Task: estimate the RPBE//rev-vdW-DF2 result for CHOH* → CH* + OH* on Ru(10$\bar{1}$5) (remark: not checked against measurements).
Answer: ΔE of reaction with adsorbates at infinite separation -1.28 eV

Q: What does rev-vdW-DF2 give for the reaction BHOC(CH3)(CHC(CH3)(O))* → acac* + BH* on Mo(110) (acac: acetylacetonate) (remark: not checked against measurements)?
A: The ΔE of reaction with adsorbates at infinite separation is -0.18 eV.

Task: estimate the rev-vdW-DF2//r2SCAN+rVV10 result for the reaction OH* + HCOOH → O2CH* + H2O on amorphous Al$_2$O$_3$ with 7.2 OH/nm² (supercell area of 1.11 nm²) (remark: not checked against measurements; one patch of a glass that a learned potential made; the slab has a lower form).
Answer: E(adsorbed products) − E(separated reactants) -1.11 eV

Task: estimate the optB88-vdW//r2SCAN+rVV10 result for the reaction [C4H9O3P]H* + MoCl5 → [C4H9O3P]MoCl4* + HCl at a full inhibitor layer of butylphosphonic acid (bound by BuPO3H2 + H* → PC4H10O3* + H2; 5.1 per nm²) on H-passivated Si(100)-2×1 with each dimer atom bonded to one H (supercell area of 1.18 nm²) (remark: not checked against measurements; a chelated product may be lower; the separated products may be too high).
Answer: net reaction energy with reactants and products at infinite separation 1.59 eV

Task: estimate the rev-vdW-DF2 result for the decomposition of surface-bound SiBr$_3$CH$_3$ to surface-bound SiBr$_3$ and CH$_3$ on silicon-terminated NbSi$_2$(10$\bar{1}$2) (remark: not checked against measurements).
Answer: ΔE of reaction with adsorbates at infinite separation -0.83 eV

Q: What does optB88-vdW//r2SCAN+rVV10 give for the reaction N-H* + RuCpEt(CO)2 → N-Ru(C5H5)(CO)2* + C2H6 (RuCpEt(CO)2 = dicarbonyl(cyclopentadienyl)(ethyl)ruthenium) on AlN(0001) with 3/4 ML NH$_2$ and 1/4 ML NH$_3$ on the top-layer Al atoms (supercell area of 1.00 nm²) (remark: not checked against measurements; the polar slab has an unscreened field)?
A: The E(adsorbed products) − E(separated reactants) is -0.06 eV, the net reaction energy with reactants and products at infinite separation is 0.35 eV and the reaction energy for desorption of the gaseous product is 0.41 eV.

Q: What does rev-vdW-DF2 give for the surface reaction Si$_2$H$_6$* → SiH$_3$SiH$_2$* + H* over Ir(111) in the presence of 3.1 adsorbed acac groups per nm² (1.61 nm² cell, acac: acetylacetonate) (remark: not checked against measurements; it may split as it lands; the layer rearranges into a lower form than its reference; the layer rearranges into a higher form than its reference, and a lower one may exist; the layer has a lower arrangement that the search missed; the search may have missed a lower arrangement of the layer)?
A: The ΔE of reaction with adsorbates at infinite separation is -1.45 eV.

Q: What does rev-vdW-DF2//r2SCAN+rVV10 give for the reaction O-H* + HfI4 → O-HfI3* + HI at a full inhibitor layer of acetic acid (bound by AcOH + OH* → C2H3O2* + H2O; 3.4 per nm²), less one molecule per cell, on amorphous SiO2 with 4.1 OH per nm² (1.45 nm² cell) (remark: not checked against measurements; one patch of a glass that a learned potential made; the slab has a lower form)?
A: The E(adsorbed products) − E(separated reactants) is -0.96 eV.